Computed values

- CH adsorbate on the silicon-terminated (112) face of tetragonal-phase MoSi2: r2SCAN+rVV10//rev-vdW-DF2 (remark: the same calculation in rev-vdW-DF2 missed its lab check; the surface itself rearranges) formation energy (against CH4(g) and H2(g)) 0.85 eV
- the bcc Mo(110) / about 10 Å of melt-quenched MoO2 / bcc Mo(110) junction, the lowest in energy of 3 small samples, listed from the bottom up, close-packed rows parallel: GGA-PBEsol (remark: the same calculation in r2SCAN missed its lab check; a learned potential made the glass; the film has reacted with the leads) rigid work of separation (at the weakest rigid cut) 2.84 J/m², relaxed work of separation (at the weakest rigid cut) 0.99 J/m², rigid work of separation (between the lower Mo and the MoO2) 7.40 J/m², rigid work of separation (between the MoO2 and the upper Mo) 6.43 J/m²
- SbBr3 adsorbed on the hydroxylated (0001) surface of α-Al2O3, with 15.3 bridging OH groups per nm², adsorbed as the whole molecule, 0.73 per square nanometre: ωB97M-V//r2SCAN+rVV10 (remark: not checked against measurements) adsorption energy (negative if bound) -1.19 eV
- amorphous indium gallium zinc oxide with an atomic ratio of In:Ga:Zn = 1:4:1, Ga atom (bonded to 4 O; 3.87 Å from the defect) at an O vacancy holding one H (charge +1; as H on metal; the missing O was bonded to 1 In and 2 Ga; nearest metals Zn at 2.0 Å, In at 2.3 Å, Ga at 2.7 Å, Ga at 3.1 Å and Ga at 3.4 Å): HSE06 on r2SCAN geometries (remark: such values missed their lab check; a learned potential made the glass; includes a lasting rearrangement of the glass) quadrupole coupling C_Q of ⁷¹Ga 18.2 MHz
- α-cristobalite SiO2(101) with 4.9 single silanols per nm², band of the antisymmetric In-C stretch of CH3 bonded to In (one mode per cell) at the reacting site after the step O-H* + InMe3 → O-InMe2* + CH4, 1.6 nm² cell: GGA-PBEsol (remark: not checked against measurements; the product may have lower forms; rough, from few k-points) infrared intensity (per cell, summed over both in-plane directions) 30 km/mol
- W (Im-3m), free-standing 0.45 nm thick (110) film, 2 atomic layers, 300 K, current along [1-1-1]: PBEsol + non-self-consistent spin-orbit coupling on rescaled r2SCAN geometries (remark: not checked against measurements) ballistic conductance per width (Fermi level shifted by -0.2 eV) 7.06 G₀/nm, ballistic conductance per width (Fermi level shifted by -0.1 eV) 7.56 G₀/nm, ballistic conductance per width (Fermi level shifted by +0.1 eV) 8.55 G₀/nm, ballistic conductance per width (Fermi level shifted by +0.2 eV) 8.18 G₀/nm
- amorphous In-Ga-Zn oxide (In:Ga:Zn = 1:1:2), O atom (bonded to 2 In and 1 Zn at 2.03 to 2.08 Å), defect-free, quenched sample 4: LAK on r2SCAN geometries (remark: such values missed their lab check; a learned potential made the glass) quadrupole coupling C_Q of ¹⁷O 4.84 MHz
- polar o-Hf0.5Zr0.5O2 with 6.25% of the cations replaced by Ga and 1.56% of the O sites left vacant as compensation, (111) film with ε_xx = ε_yy = 0% in the film plane, one Hf15Zr15Ga2O63 SQS supercell, homogeneous reversal via space group Pbcm, O atoms traversing the cation planes: DFT-LDA (remark: not checked against measurements) switching barrier 138.4 meV per formula unit, energy of the reversed state relative to the start, with the dopants left in place 7.2 meV per formula unit, spontaneous polarization (half the charge switched along c) 70.4 μC/cm²